First-principles data

## AlCaIr2Ta in #119, 193Ir Mössbauer spectrum
r²SCAN results
quadrupole splitting ΔE_Q of Ir: -3.88 mm/s
principal EFG component V_zz at the Ir site: -24.1 ×10²¹ V/m²
η of the EFG at Ir: 0.51

## Cu2IrNiO6 in #1, 193Ir Mössbauer spectrum
r²SCAN results
quadrupole splitting ΔE_Q of Ir: 1.58 mm/s
principal EFG component V_zz at the Ir site: 10.0 ×10²¹ V/m²
η of the EFG at Ir: 0.38